PBEsol+D3 predicts that InAl2P2Sb [I-4m2] has a calculated band gap Eg of 0.8 eV.
PBEsol+U predicts that NaCu2PSe4 [I-42m] has an electron effective mass of 0.17 m_0.
GGA-PBEsol predicts that B-ditantalum pentoxide [C2/c] (at 3 GPa) (remark: without LO-TO splitting) has a highest-frequency Γ mode without LO–TO splitting of 950 cm⁻¹.
DD-RSH-CAM gives Na2HgTe2 [I4/mmm] a calculated band gap Eg of 2.3 eV.
LDA+SOC predicts that elemental rhodium [P6_3/mmc] (remark: doubtful) has a DOS within ~0.2 eV of EF of 1.380 states/eV per atom.
HSE predicts that Ba4NaCuO6 [C2/m] (remark: doubtful: the cell and its end members may not have kept one structure) has an energy of mixing ΔE_mix (reference states: Ba2NaO3 and Ba2CuO3, both in space group Immm) of -189.3 meV atom⁻¹.
BLYP predicts that Rh2In2Sn [P-3m1] (-1.5% biaxial strain in the (0001) plane) has a DOS within ~0.2 eV of EF of 0.641 states/eV per atom, a strain energy of 3.036 meV atom⁻¹ and an average of the two in-plane principal stresses (tension taken as positive) of -1.417 GPa.
MACE-MPA-0 (machine-learned potential) gives Nb2Cr3Co [R-3m] a cell volume per atom of 14 Å³ per atom.